Simulation summary

formula  system  method  remark  result
wurtzite Zn0.67Mg0.33O containing 16.7 at.% strontium relative to total cations  zero stress, one Zn24Mg16Sr8O48 special quasirandom structure (SQS), single-domain  GGA-PBEsol  the same calculation in r2SCAN+rVV10 missed its lab check  piezoelectric strain coefficient d33 21.0 pm/V; piezoelectric strain coefficient d31 -9.7 pm/V; piezoelectric strain coefficient d15 -15.6 pm/V; d33,f with in-plane substrate clamping, along c 9.62 pm/V
polar Pca2₁ Hf0.5Zr0.5O2 with cation-site fractions of 3.12% Ge and 3.12% Ce  fully relaxed, one Hf15Zr15GeCeO64 special quasirandom structure (SQS), single-domain, x_1 along the long axis and x_3 along P, with P referenced to fluorite  DFT-LDA  not checked against measurements  piezoelectric strain coefficient d33 -3.2 pm/V; piezoelectric strain coefficient d31 -1.5 pm/V; piezoelectric strain coefficient d32 -2.3 pm/V; piezoelectric strain coefficient d15 -1.8 pm/V; piezoelectric strain coefficient d24 9.1 pm/V; d33,f with in-plane substrate clamping, along c -4.47 pm/V
polar orthorhombic HfO2 whose cation sites are 12.5% La and 6.25% Si, with 3.12% of the O sites vacant to compensate  fully relaxed, one Hf26La4Si2O62 special quasirandom structure (SQS), single-domain, x_1 along the long axis and x_3 along P, with P referenced to fluorite  DFT-LDA  not checked against measurements  piezoelectric strain coefficient d33 -2.3 pm/V; piezoelectric strain coefficient d31 4.9 pm/V; piezoelectric strain coefficient d32 -1.8 pm/V; piezoelectric strain coefficient d15 14.8 pm/V; piezoelectric strain coefficient d24 57.4 pm/V; d33,f with in-plane substrate clamping, along c -1.65 pm/V